With r2SCAN+rVV10, we obtain for CuBSe2(110)/MgO(100) a work of interfacial separation of 0.307 J m-2, a shortest interfacial contact distance of 2.91 Å and an interfacial dipole of 0.0411 eV.

Calculations on Fm-3m RbF(100) on P42/mnm SnO2(100) with r2SCAN+rVV10 yield a work of interfacial separation of 0.199 J m-2, a shortest interfacial contact distance of 2.99 Å and an interfacial dipole of -0.530 eV.

With r2SCAN+rVV10, we obtain for Ca3PN(110)/SnTe(110) a work of interfacial separation of 0.960 J m-2, a shortest interfacial contact distance of 3.32 Å and an interfacial dipole of -2.00 eV.

Calculations on tetragonal BaTiO3(110)/PrCuS2(110) with r2SCAN+rVV10 yield a work of interfacial separation of 1.02 J m-2, a shortest interfacial contact distance of 2.07 Å and an interfacial dipole of -0.899 eV.

With r2SCAN+rVV10, we obtain for Ca3BiN(100)/BaNiO3(11-20) a work of interfacial separation of 1.71 J m-2, a shortest interfacial contact distance of 1.38 Å and an interfacial dipole of -2.02 eV.

Calculations on Cr(110) deposited on LaScO3(100) with r2SCAN+rVV10 (remark: this method failed a lab check: a work of adhesion's change between two substrates) yield a work of separation (WoS) of 2.12 J m-2, a work of adhesion Wad (at most 2γ_metal) of 2.12 J m-2 and a wetting angle of 109 degrees.

With r2SCAN+rVV10, we obtain for MoP2(010)/Cr5B3(101), coincidence cell 3 a work of interfacial separation of 3.34 J m-2, a shortest interfacial contact distance of 1.84 Å and a ΔΦ (MoP2 relative to Cr5B3) of 0.0650 eV.

Calculations on Bi4Ge3O12(100)/NiSi3P4(100) with r2SCAN+rVV10 yield a work of interfacial separation of 1.44 J m-2, a shortest interfacial contact distance of 1.59 Å and an interfacial dipole of 0.707 eV.

With r2SCAN+rVV10, we obtain for I4/mmm MoSi2(101) on I-43d Bi4Si3O12(110), fit 2 (remark: this method failed a lab check: work of separation) a work of interfacial separation of 1.31 J m-2.

With r2SCAN+rVV10, we obtain for YVO4(110)/Y6WO12(01-12) a work of interfacial separation of 1.92 J m-2, a shortest interfacial contact distance of 2.18 Å and an interfacial dipole of 2.61 eV.

With r2SCAN+rVV10, we obtain for Ga2AsP(001) [zincblende (100)]/Cu2ZnSnS4(001), coincidence cell 2 a work of interfacial separation of 2.25 J m-2, a shortest interfacial contact distance of 2.22 Å and an interfacial dipole of 0.153 eV.

Calculations on FeSe2(010)/CuBSe2(110) with r2SCAN+rVV10 yield a work of interfacial separation of 1.48 J m-2, a shortest interfacial contact distance of 2.08 Å and an interfacial dipole of 0.0155 eV.